r2SCAN+rVV10 with HSE06 band edges run on Sr2SnS4 (Ama2), Sb at the Sn position (remark: further charges may be stable) finished: full width at half maximum of the emission band at 300 K for hole capture at charge -1 = 0.56 eV
r2SCAN with HSE06 band edges run on α-silver antimony sulfide (C2/c), Sn at the Sb position finished: emission FWHM at 300 K for electron capture in charge state 0 = 0.29 eV